Simulation summary

formula  symmetry  system  theory  remark  result
MoSi(001) slab  No. 198  4.8 Å thin film  optB86b-vdW  -  density of states within about 0.2 eV of the Fermi level 0.685 states/eV per atom
K2NiF4-type Sr2VO4(001) slab  -  12.6 Å thin film  r2SCAN+rVV10  -  density of states within about 0.2 eV of the Fermi level 0.325 states/eV per atom; spin polarisation near the Fermi level 96.18 %; largest spin moment on one atom 0.781 μB
NbTa2O6(10-10) slab  No. 164  9.4 Å thin film  DFT-r2SCAN  -  density of states within about 0.2 eV of the Fermi level 0.322 states/eV per atom
CoNiAl2(110) slab  No. 123  4.0 Å thin film  DFT-PBEsol  -  density of states within about 0.2 eV of the Fermi level 0.806 states/eV per atom
ZrTiNbN3  Imm2  -  DFT-PBE  -  density of states within about 0.2 eV of the Fermi level 0.397 states/eV per atom
2H-TaS2  -  -  WC  -  density of states within about 0.2 eV of the Fermi level 0.738 states/eV per atom
L12 Pt3Zn  -  -  LDA (VWN)  -  density of states within about 0.2 eV of the Fermi level 0.901 states/eV per atom
ZrTiSi4  F222  (110) surface, 4.3 Å film  RPBE  -  density of states within about 0.2 eV of the Fermi level 0.450 states/eV per atom
MnNiS2(10-10) slab  No. 166  3.8 Å thin film  DFT (LDA)  -  density of states within about 0.2 eV of the Fermi level 0.716 states/eV per atom; spin polarisation near the Fermi level -7.27 %; largest spin moment on one atom 2.205 μB
TaN  -  (11-20) thin film, with a thickness of about 7 Å  DFT-PBE  -  density of states within about 0.2 eV of the Fermi level 0.518 states/eV per atom
WMoSi4(100) slab  No. 65  11.4 Å thin film  DFT-PBE  -  density of states within about 0.2 eV of the Fermi level 0.455 states/eV per atom
TlAuP2(11-20) slab  No. 160  4.0 Å thin film  DFT-PBEsol  -  density of states within about 0.2 eV of the Fermi level 0.494 states/eV per atom
MoNi3  Pmmn  (100) surface, 4.2 Å film  DFT-PBEsol  -  density of states within about 0.2 eV of the Fermi level 0.840 states/eV per atom
YPdGe(110) slab  No. 216  6.8 Å thin film  DFT-r2SCAN  -  density of states within about 0.2 eV of the Fermi level 0.630 states/eV per atom
WPtNi(010) slab  No. 44  9.4 Å thin film  DFT-PBEsol  -  density of states within about 0.2 eV of the Fermi level 0.934 states/eV per atom
MoTi(110) slab  No. 221  11.1 Å thin film  WC  -  density of states within about 0.2 eV of the Fermi level 1.352 states/eV per atom
NbSeTe  No. 186  2D sheet, 1-layer  DFT-PBE  -  density of states within about 0.2 eV of the Fermi level 1.026 states/eV per atom
RuAl  -  (110) film, about 11 Å thick, with Si for the outermost Al  DFT-PBE  -  density of states within about 0.2 eV of the Fermi level 0.760 states/eV per atom
MnP-type NiSi  Pnma  (001) surface, 5.5 Å film  optB88-vdW  -  density of states within about 0.2 eV of the Fermi level 0.581 states/eV per atom
alpha-ZrSi  Pnma  (001) surface, 5.3 Å film  BLYP  -  density of states within about 0.2 eV of the Fermi level 1.022 states/eV per atom
full-Heusler Co2FeAl(110) slab  -  8.0 Å thin film  DFT-PBE  -  density of states within about 0.2 eV of the Fermi level 0.679 states/eV per atom; spin polarisation near the Fermi level -24.59 %; largest spin moment on one atom 2.642 μB
L10 PtZn(110) slab  -  12.2 Å thin film  DFT (LDA)  doubtful  density of states within about 0.2 eV of the Fermi level 0.240 states/eV per atom
CaZrCo4Si4(010) slab  No. 12  7.6 Å thin film  DFT-PBE  -  density of states within about 0.2 eV of the Fermi level 0.677 states/eV per atom
CoPtAl2(010) slab  No. 26  10.3 Å thin film  DFT (LDA)  -  density of states within about 0.2 eV of the Fermi level 0.745 states/eV per atom
W  -  -  DFT-PBEsol  -  density of states within about 0.2 eV of the Fermi level 0.449 states/eV per atom; mean Fermi velocity 8.250 10⁵ m/s
HfNbW2C3  No. 160  -  DFT-PBE  -  density of states within about 0.2 eV of the Fermi level 0.247 states/eV per atom
MnSb(10-10) slab  No. 194  3.4 Å thin film  DFT-PBEsol  -  density of states within about 0.2 eV of the Fermi level 0.443 states/eV per atom; spin polarisation near the Fermi level -46.90 %; largest spin moment on one atom 3.356 μB
GeSb2Te4  R-3m  (10-11) surface, 7.3 Å film  DFT-PBEsol  -  density of states within about 0.2 eV of the Fermi level 0.667 states/eV per atom
PtGe  -  (010) thin film, about 7 Å thick, with palladium in place of the outermost platinum  DFT-PBEsol  -  density of states within about 0.2 eV of the Fermi level 0.402 states/eV per atom
Hf3C2N  -  (001) thin film, about 14 Å thick, with boron in place of the outermost carbon  DFT-PBEsol  -  density of states within about 0.2 eV of the Fermi level 0.319 states/eV per atom
NbAl5(10-10) slab  No. 182  4.3 Å thin film  DFT-PBE  -  density of states within about 0.2 eV of the Fermi level 0.817 states/eV per atom
SrAl2Si2  No. 164  -  DFT-PBE  -  density of states within about 0.2 eV of the Fermi level 0.132 states/eV per atom